DFT results

Compound, Space group, System, Theory, Remark, Result
bilayer of BiTeBr (Te-Bi-Br from the bottom) in AbC AcB stacking, -, "stacking order: bottom → top, anions: uppercase", rev-vdW-DF2, not checked against measurements, potential step (top vacuum minus bottom vacuum) -1537.0 mV; interlayer shear mode of rigid layers 11.7 cm^-1; rigid-layer breathing mode frequency 22.1 cm^-1
4H-SiC, P63mc, "N on C's site next to a vacancy of Si, on the hexagonal site of C and the quasi-cubic site of Si, net spin 1 μB at charge -2 and 0 μB at charge -3", HISS, such values missed their lab check, "E(q = -2, Req of q = -3) − E(q = -2, Req of q = -2) 0.46 eV; SHR in charge state -2, from the geometry of charge state -3 6.0; effective harmonic phonon energy of the q = -2 potential energy curve in the -2/-3 configuration coordinate diagram 70 meV; E(q = -3, Req of q = -2) − E(q = -3, Req of q = -3) 0.48 eV; SHR in charge state -3, from the geometry of charge state -2 6.0; effective harmonic phonon energy of the q = -3 potential energy curve in the -2/-3 configuration coordinate diagram 74 meV"
SiH3I* → SiH2I* + H* on the Si-terminated Mo5Si3(110) surface, -, -, harmonic transition-state theory on rev-vdW-DF2, "this method missed its lab check on barriers; it probably has a faster way to split; no saddle, as the path falls straight to the products", "log10 of the forward rate constant in s⁻¹ at 200 °C 11.2; log10 of the forward rate constant in s⁻¹ at 300 °C 11.6; log10 of the forward rate constant in s⁻¹ at 400 °C 11.8; log10 of the reverse rate constant in s⁻¹ at 300 °C, per site at unit coverages 5.1; log10 γ at 300 °C, γ = reaction probability per gas-surface collision 0.0"
"amorphous multicomponent oxide with In, Ga and Zn cations in a mole ratio of 2:1:1", -, "O atom (bonded to 4 In; 4.00 Å from the defect) at an O vacancy holding one H (charge +1; as H on metal; the missing O was bonded to 1 In, 2 Ga and 1 Zn; nearest metals Ga at 1.8 Å, Zn at 1.8 Å, In at 2.2 Å, Ga at 2.9 Å and In at 3.7 Å)", r²SCAN, such values missed their lab check; a learned potential made the glass, ¹⁷O quadrupolar coupling constant C_Q -2.12 MHz; quadrupole asymmetry parameter η 0.38
Si2N2O, Cmc21, "C on N's site next to C on N's site, in its lowest form at each charge", r²SCAN, not checked against measurements, trap level Et − Ev (0/-) 1.82 eV; rate of change with pressure of ET − EV for the (0/-1) level 20 meV/GPa; rate of change with pressure of EC − ET for the (0/-1) level 47 meV/GPa
"SiH3-SiH3 as a silicon cluster model, Si-Si bond oxidized by Br2(aq)", -, "one-step oxidation pathway at c_etchant = 1 M, model with 3 additional explicit H₂O", PBE0-D3(BJ)/SMD//B3LYP-D4, this method missed its lab check, "free energy of the pre-reaction complex with respect to the isolated reactants at 25 °C 31.6 kJ/mol; Gibbs energy of the transition state relative to the separated reactants (Si-O forms, Si-Br forms, Si-Si breaks and Br-Br breaks, 25 °C) 62.9 kJ/mol; relative Gibbs energy of the post-reaction complex (25 °C, separated reactants as zero) -272.0 kJ/mol"
cubic Y2O3, -, "complex formed by an O vacancy defect and a N substitutional on O, charge +2, spin 1/2, about C1 symmetry, nucleus: O with 4 Y at 2.21 to 2.34 Å, 3.28 Å from the atom with the most spin", HSE, -, ¹⁷O principal hyperfine coupling constant (smallest in magnitude) -0.15 MHz; ¹⁷O A-tensor eigenvalue of intermediate magnitude -0.25 MHz; oxygen-17 hyperfine interaction tensor eigenvalue farthest from zero -6.25 MHz; core-polarisation term of the isotropic ¹⁷O HFCC 1.56 MHz
the aqueous cleavage of the Si-C bond of Si(CH3)(OH)2-CH3 (a cluster model of a low-k organosilicate) by HF2⁻, -, "3 further explicit waters, etchant at 1 mol/L, associative path", LC-ωPBE-D3(BJ)/SMD//B3LYP-D4, this method missed its lab check, "free energy of the pre-reaction complex with respect to the isolated reactants at 25 °C 20.8 kJ/mol; first transition-state free energy referenced to the reactants at infinite separation (silicon–fluorine bond formation, 25 °C) 72.7 kJ/mol; Gibbs energy of the addition intermediate at 25 °C measured from the isolated reactants 69.2 kJ/mol; free energy of the second transition state (Si–C bond breaking and hydrogen transfer) relative to the isolated reactants at 25 °C 166.8 kJ/mol; relative Gibbs energy of the post-reaction complex (25 °C, separated reactants as zero) -79.2 kJ/mol"
fluorinated α-Al2O3(0001) with 10.2 F/nm², -, "ligand transfer F* + Sn(acac)2 → acac* + SnF(acac), which hands acac to a top Al atom (originally bonded to 2 O and 2 F), simulation cell with a 1.37 nm² cross-section parallel to the surface", r2SCAN+rVV10, not checked against measurements; the starting site has a lower form, ΔE of the deepest bound state found vs. the separated reactants -3.40 eV; ΔE (most strongly bound state found → separated products) 1.93 eV
atomic O on acac-precovered Mo(110) (1.7 acac/nm²), -, "1.75 nm² cell, acac: acetylacetonate", RPBE//rev-vdW-DF2, the same calculation in rev-vdW-DF2 missed its lab check on clean surfaces; the search may have missed a lower arrangement of the layer, reaction energy of formation from gaseous H2O and gaseous H2 -1.49 eV
amorphous Ga-Zn oxide (Ga:Zn = 1:5), -, "O atom (neighbours Zn at 1.85 Å (which has 3 O), Zn at 1.94 Å (4 O), Zn at 1.95 Å (4 O)), defect-free, quenched sample 1, 1 eV broadening, energy scale calibrated to ZnO's measured peak", LAK with a full core hole on r2SCAN geometries, not checked against measurements; a learned potential made the glass, O K-edge XAS peak cross-section (1st of 5 peaks) 1.00 Mb; O K-edge absorption cross section at the 2nd of 5 peaks 0.56 Mb; O K-edge NEXAFS cross section at the 3rd of 5 maxima 0.58 Mb; maximum cross-section of the 4th of 5 peaks in the O K-edge absorption spectrum 0.45 Mb; maximum cross-section of the 5th of 5 peaks in the O K-edge absorption spectrum 0.37 Mb
a-Ga-Zn-O (cation ratio Ga:Zn = 1:1), -, "Zn atom (bonded to 4 O at 1.93 to 2.03 Å), defect-free, melt-quenched sample 6", r2SCAN with semicore states, such values missed their lab check; a learned potential made the glass, electric quadrupole interaction constant C_Q(⁶⁷Zn) 25.9 MHz